Compound & Space group & Case & Functional & Remark & Maximum power factor per unit relaxation time (PF/τ) at 300 K [×10¹⁰ W/(m K² s)] & Maximum power factor per unit relaxation time (PF/τ) at 600 K [×10¹⁰ W/(m K² s)] & Maximum power factor per unit relaxation time (PF/τ) at 900 K [×10¹⁰ W/(m K² s)] \\
\hline
Bi1 Cs2 F6 Rb1 & Fm$\bar{3}$m & CB electrons & r2SCAN with spin–orbit coupling & The electrons are so heavy that they may hop rather than move in bands, which the calculation assumes & 15 & 15 & 12 \\
Ag2 Ge1 Te4 Zn1 & I$\bar{4}$ & CB electrons & r2SCAN with spin–orbit coupling & The undoped crystal's own electrons and holes change the coefficient by 10 μV/K or more up to 10¹⁸ per cm³ at 600 K and up to 10¹⁹ at 900 K, and the second set's often at heavier doping and lower temperature too. Those values hang on the gap, and on giving electrons and holes the same relaxation time. r2SCAN usually makes a gap too narrow. HSE06 gives these bands a gap of 0.72 eV & 5.0 & 14 & 23 \\
Ag1 Ga1 Mg2 S4 & I$\bar{4}$2m & hole transport & HSE06 with spin–orbit coupling & - & 23 & 33 & 38 \\
Cd1 Se4 Zn3 & Amm2 & hole transport & r2SCAN with spin–orbit coupling & - & 6.8 & 22 & 43 \\
B2 Ba2 Ca1 O14 Si4 & I$\bar{4}$2m & hole transport & HSE06 with spin–orbit coupling & The holes are so heavy that they may hop rather than move in bands, which the calculation assumes & 1.4 & 3.0 & 3.1 \\
Bi1 Ca1 La1 O6 Sr1 & Pc & CB electrons & r2SCAN with spin–orbit coupling & - & 6.6 & 19 & 25 \\
LaPdScSe3 & P21/m & holes & HSE06 with spin–orbit coupling & - & 4.1 & 9.7 & 12 \\
As2 Ge2 Te5 & P$\bar{3}$m1 & hole transport & r2SCAN with spin–orbit coupling & The undoped crystal's own electrons and holes change the coefficient by 10 μV/K or more up to 10¹⁸ per cm³ at 300 K, up to 10¹⁹ at 600 K and up to 10²⁰ at 900 K, and the second set's often at heavier doping and lower temperature too. Those values hang on the gap, and on giving electrons and holes the same relaxation time. r2SCAN usually makes a gap too narrow. HSE06 gives these bands a gap of 0.37 eV & 33 & 68 & 80 \\
cubic Y2O3 & Ia-3 & holes & r2SCAN with spin–orbit coupling & - & 15 & 17 & 18 \\
Hg1 Nd2 O4 & C2/m & CB electrons & r2SCAN with spin–orbit coupling & - & 5.1 & 11 & 14 \\
dithallium tritelluride (Tl$_2$Te$_3$) & C2/c & hole transport & r2SCAN with spin–orbit coupling & The undoped crystal's own electrons and holes change the coefficient by 10 μV/K or more up to 10¹⁸ per cm³ at 600 K and up to 10¹⁹ at 900 K, and the second set's often at heavier doping and lower temperature too. Those values, of which some even have their sign reversed, hang on the gap, and on giving electrons and holes the same relaxation time. r2SCAN usually makes a gap too narrow. HSE06 gives these bands a gap of 0.68 eV & 19 & 36 & 45 \\
Ba7 O24 Sr1 Ti8 & I4mm & hole transport & r2SCAN with spin–orbit coupling & - & 13 & 27 & 37 \\